Calculated properties

cubic TaC was studied in M06-SX, where its calculated VBM–CBM gap equals 0.00 eV. YPdAuAg (space group I-4m2) was studied in PET-MAD-S 1.6 (machine-learned potential), where its G_VRH equals 28.69 GPa, its Hill Young's modulus EH equals 78.52 GPa, its elastic tensor component C11 equals 124.5 GPa, its elastic tensor component C12 equals 74.40 GPa, its elastic tensor component C13 equals 92.40 GPa and its elastic tensor component C33 equals 139.0 GPa.